Computed values

SiHCH3 adsorbed on the Cu(111) surface
functional: RPBE//rev-vdW-DF2
remark: the same calculation in rev-vdW-DF2 missed its lab check
formation energy relative to CH4(g), SiH4(g) and H2(g): 0.54 eV

COOH on Al-terminated RuAl(100)
functional: r2SCAN+rVV10//rev-vdW-DF2
remark: the same calculation in rev-vdW-DF2 missed its lab check
formation energy relative to H2O(g), CH4(g) and H2(g): 1.13 eV

Al(N(CH3)2)(Me-amd) adsorbed on Al/Sc-terminated Al3Sc(111), Me-amd: N,N'-dimethylacetamidinate
functional: RPBE//rev-vdW-DF2
remark: the same calculation in rev-vdW-DF2 missed its lab check
ΔE_form (ref. Al(s), CH4(g), NH3(g), H2(g)): 6.08 eV

SiFI2 adsorbed on Ru/Si-terminated CsCl-type RuSi(110)
functional: r2SCAN+rVV10//rev-vdW-DF2
remark: the same calculation in rev-vdW-DF2 missed its lab check
formation energy ΔEf with respect to gaseous HF, SiH4, HI and H2: -4.94 eV

CHCNC adsorbed on the Ru(10-15) surface
functional: RPBE//rev-vdW-DF2
remark: the same calculation in rev-vdW-DF2 missed its lab check
formation energy relative to CH4(g), NH3(g) and H2(g): 5.42 eV

vacant O site near the boundary between HfO2/SiO2 and a Si0.75Ge0.25(001) layer constrained to the in-plane Si lattice constant, 2.2 Å into the amorphous SiO2 from interface 1, the upper (001) face of Si0.75Ge0.25 against SiO2, at a site bonded to 2 Si, Fermi level at the VBM of Si0.75Ge0.25, against O2 molecules
functional: r2SCAN
remark: one site in one model; not converged with the cell's size; not checked against measurements
formation energy of the +2 charge state: 8.37 eV
formation energy of the +1 charge state: 6.94 eV

SiI2OCH3 on Si-terminated NbSi2(10-12)
functional: RPBE//rev-vdW-DF2
remark: the same calculation in rev-vdW-DF2 missed its lab check; some starts fell apart, so it may be short-lived
formation energy referenced to gas-phase CH4, H2O, SiH4, HI and H2: -0.90 eV

O interstitial defect in a low-density amorphous InGaZnO4 network (4.75 g cm⁻³), at a site where it rests at charge 0 as a peroxide ion, with O bonded to Zn at 1.95 Å, In at 2.15 Å, and O bonded to Zn at 2.12 Å, In at 2.29 Å, In at 2.31 Å, Fermi level at the conduction band minimum, against ½O2
functional: HSE06 (relaxed in HSE06)
remark: a learned potential made the glass; not checked against measurements, and a related check on crystals missed; one site in one model
energy required to form the defect in charge state -1: 0.01 eV
energy required to form the defect in charge state -2: -1.24 eV

SiHN(CH3)2 adsorbed on Si-terminated C49-TiSi2(021) (axes a < c < b)
functional: optB88-vdW//rev-vdW-DF2
remark: the same calculation in rev-vdW-DF2 missed its lab check
formation energy ΔEf with respect to gaseous CH4, NH3, SiH4 and H2: 0.52 eV

CHNCH adsorbed on the Ir(111) surface
functional: r2SCAN+rVV10//rev-vdW-DF2
remark: the same calculation in rev-vdW-DF2 missed its lab check
formation energy relative to CH4(g), NH3(g) and H2(g): 3.15 eV

interstitial F in amorphous Ga-Zn-O with an Ga/Zn atomic ratio of 2/1, site occupied as fluoride at defect charge -1, F shared by two Ga cations 2.05 and 2.05 Å away, electron chemical potential at the CBM, ½F2 reference state
functional: HISS
remark: a learned potential made the glass; not checked against measurements; one site in one model
energy required to form the defect in charge state -1: -4.05 eV

interstitial H2 in a-Ga2O3, EF at the conduction band minimum, H2 gas reservoir, average for sites adjoining voids
functional: DD-PBE0
remark: a learned potential made the glass; not checked against measurements
formation energy E_f of the intact H2 molecule with charge 0: 0.20 eV

near-interface V_O at the 4H-SiC(0001)/Al2O3 interface, 2.2 Å into the amorphous Al2O3 from interface 2, the C face, (000-1), of 4H-SiC against Al2O3, at a site bonded to 3 Al, Fermi level at the VBM of 4H-SiC, against O2 molecules
functional: r2SCAN
remark: one site in one model; includes a wider rearrangement of the stack; not checked against measurements
formation energy of the +1 charge state: 4.95 eV

Ti(N(CH3)2)2(NH3)Cp adsorbed on N/Ti-terminated TiN(100)
functional: optB88-vdW//rev-vdW-DF2
remark: the same calculation in rev-vdW-DF2 missed its lab check
ΔE_form (ref. Ti(s), CH4(g), NH3(g), H2(g)): 5.45 eV

V_S near the interface of amorphous SiO2 deposited on monolayer MoS2, 1.5 Å into the monolayer MoS2 from interface 2, at a site bonded to 3 Mo, Fermi level at the VBM of monolayer MoS2, against orthorhombic S8
functional: r2SCAN+rVV10
remark: one site in one model; a nearby site is lower; the defect moves or rebonds away from this site; not converged with the cell's size; a broken-symmetry spin state; not checked against measurements
formation energy of the -1 charge state: 4.41 eV

CHCHCHCC(ads) on β-Mo2N(001) (Mo/N-term.)
functional: r2SCAN+rVV10//rev-vdW-DF2
remark: the same calculation in rev-vdW-DF2 missed its lab check
ΔEf [CH4(g)/H2(g) reference]: 5.11 eV